Within DFT (PBE), Nb2Ru3Co3 (space group P-4m2) is found to have a mean density of states in a window of roughly ±0.4 eV centred on E_F of 1.083 states/eV per atom.
ordered Cs0.5Rb0.5SbO3 (space group Fm-3m) was studied in DFT (LDA) (remark: doubtful), where its mean density of states in a window of roughly ±0.4 eV centred on E_F equals 0.185 states/eV per atom.
La on the Ac site in actinium mononitride (AcN) (space group P6_3mc) (site fraction 1/18) was studied in DFT (r2SCAN), where its mean density of states in a window of roughly ±0.4 eV centred on E_F equals 0.043 states/eV per atom.
Neutral interstitial H in AlIn2P2Sb (space group I4mm) (30-atom supercell) was studied in DFT (PBE), where its mean density of states in a window of roughly ±0.4 eV centred on E_F equals 0.250 states/eV per atom.
Within DFT (PBE), Pb on the Hf site (site 1 of 4) in NbZrHf4N6 (space group P3m1) (with 8.33% lead) is found to have a mean density of states in a window of roughly ±0.4 eV centred on E_F of 0.327 states/eV per atom.
Within DFT (LDA), Sb on the Sn site in ordered Si0.5Sn0.375Ge0.125 (space group P-43m) (with 16.7% antimony) is found to have a mean density of states in a window of roughly ±0.4 eV centred on E_F of 0.251 states/eV per atom.
Within revPBE+SOC, RuRe (space group P3m1) is found to have a mean density of states in a window of roughly ±0.4 eV centred on E_F of 0.767 states/eV per atom.
Within RPBE, Sc on the Ti site in FeB-type titanium monosilicide (with 12.5% scandium) is found to have a mean density of states in a window of roughly ±0.4 eV centred on E_F of 0.458 states/eV per atom.
Ni on the Cu site in stannite-type copper manganese tin sulfide (site fraction 1/8) was studied in DFT (PBEsol), where its mean density of states in a window of roughly ±0.4 eV centred on E_F equals 0.274 states/eV per atom, its near-E_F spin polarization equals 30.78 %, its net μ_spin per cell equals 17.78 μ_B and its largest local spin magnetic moment μ_spin equals 3.655 μ_B.
O on the N site (next to 6 V) in V2TaN3 (space group P-6m2) (with 16.7% oxygen) was studied in WC, where its mean density of states in a window of roughly ±0.4 eV centred on E_F equals 0.290 states/eV per atom.
Within DFT (PBE), SnGe4C (space group P3m1) is found to have a mean density of states in a window of roughly ±0.4 eV centred on E_F of 0.184 states/eV per atom.
Within SCAN, Pd on the Co site in Cu3NiCo2 (space group P-3m1) (with 25% palladium) is found to have a mean density of states in a window of roughly ±0.4 eV centred on E_F of 0.611 states/eV per atom, a near-E_F spin polarization of -51.35 %, a net μ_spin per cell of 7.083 μ_B and a largest local spin magnetic moment μ_spin of 1.991 μ_B.